First-principles data

mTASK run on (100) monoclinic In3Al2P4As surface in No. 5, film thickness 13.6 Å finished: CBM depth below vacuum = 3.40 eV
N12 run on Sc2S3 in C2/c, (010) surface, 10.8 Å film finished: CBM depth below vacuum = 4.03 eV
TM run on (11-20) trigonal ScAg2InO4 surface in No. 164, film thickness 8.1 Å finished: CBM depth below vacuum = 3.97 eV
HSE12s run on (010) monoclinic Rb2HOCl surface in No. 11, film thickness 8.8 Å finished: CBM depth below vacuum = 1.25 eV
r2SCAN meta-GGA run on (001) monoclinic ScSbO4 surface in No. 14, film thickness 10.5 Å finished: CBM depth below vacuum = 4.41 eV
HISS run on (11-20) rhombohedral ordered CdS0.6Te0.4 surface in No. 160, film thickness 6.4 Å finished: CBM depth below vacuum = 3.61 eV
HSE06+D3 run on trigonal Hf2SnSe6 in No. 162, 2D form, 1-layer slab finished: CBM depth below vacuum = 5.50 eV
HSE06 hybrid DFT run on (100) orthorhombic Ga3NPAs surface in No. 44, film thickness 7.4 Å finished: CBM depth below vacuum = 4.37 eV
HISS run on (001) tetragonal BaMoO4 surface, film thickness 6.3 Å finished: CBM depth below vacuum = 2.15 eV
DFT (PBEsol) run on (10-10) rhombohedral AgSnCl3 surface in No. 148, film thickness 4.1 Å finished: CBM depth below vacuum = 3.09 eV
mTASK run on (010) triclinic KBr3 surface in No. 2, film thickness 12.3 Å finished: CBM depth below vacuum = 4.46 eV
HISS run on (11-20) rhombohedral Ga5PAs3Sb surface in No. 160, film thickness 8.1 Å finished: CBM depth below vacuum = 3.79 eV
HISS+SOC run on (0001) hexagonal K3Bi surface in No. 194, film thickness 16.3 Å finished: CBM depth below vacuum = 1.97 eV
DFT (PBEsol) run on (001) orthorhombic CsAuTe surface in No. 51, film thickness 21.8 Å finished: CBM depth below vacuum = 2.43 eV
SCAN+rVV10 run on (100) orthorhombic CrAsTe surface in No. 29, film thickness 12.6 Å finished: CBM depth below vacuum = 4.81 eV
DFT (PBEsol) run on (11-20) hexagonal RbZnP surface in No. 187, film thickness 10.1 Å finished: CBM depth below vacuum = 2.35 eV
HSE06 hybrid DFT run on (100) tetragonal Fr2SnI4 surface in No. 139, film thickness 12.3 Å finished: CBM depth below vacuum = 3.16 eV
SCAN+rVV10 run on (001) orthorhombic RbBeF3 surface in No. 19, film thickness 6.3 Å finished: CBM depth below vacuum = 0.46 eV
HSE12s run on Li3BrI2 in Imm2, (010) surface, 13.1 Å film finished: CBM depth below vacuum = 2.08 eV
BEEF-vdW run on SrIn2N2 in P63/mmc, (11-20) surface, 3.5 Å film finished: CBM depth below vacuum = 2.71 eV
rVV10 run on rhombohedral La2GeI2 in No. 166, 2D form, 2-layer finished: CBM depth below vacuum = 4.56 eV
r2SCAN meta-GGA run on (100) tetragonal Na2InGaSe4 surface in No. 82, film thickness 6.7 Å finished: CBM depth below vacuum = 4.02 eV
r2SCAN meta-GGA run on (001) tetragonal K2MgGeSe4 surface in No. 121, film thickness 10.0 Å finished: CBM depth below vacuum = 4.55 eV
HSE03 run on MoTlOCl4, P substituting for O in a sheet, 1 in 4 finished: CBM depth below vacuum = 5.36 eV
DFT (PBEsol) run on LaCu2F6 in C2/m, (110) surface, 14.7 Å film (remark: doubtful: this method may have relaxed the cell to another structure than the given one) finished: CBM depth below vacuum = 5.22 eV
MS1 run on (001) triclinic ZnVO3 surface in No. 2, film thickness 19.9 Å finished: CBM depth below vacuum = 4.12 eV
HSE06 hybrid DFT run on (11-20) trigonal MgCdZn2Te4 surface in No. 156, film thickness 11.0 Å finished: CBM depth below vacuum = 3.26 eV
TASK run on Sn2GeS2Se4, 2D form finished: CBM depth below vacuum = 5.16 eV
MVS run on RbNaMgO2, (001)-oriented film, ca. 9 Å thick, in the ordered crystal's own setting, outermost Rb sites occupied by Tl finished: CBM depth below vacuum = 1.74 eV
DFT-LDA run on (010) orthorhombic Bi2O3 surface in No. 60, film thickness 10.4 Å finished: CBM depth below vacuum = 2.83 eV
DFT (PBEsol) run on ordered GaTe0.5S0.5, 2D form (remark: doubtful) finished: CBM depth below vacuum = 3.90 eV
HSE06 hybrid DFT run on (11-20) rhombohedral CdGaAsS surface in No. 160, film thickness 16.2 Å finished: CBM depth below vacuum = 3.90 eV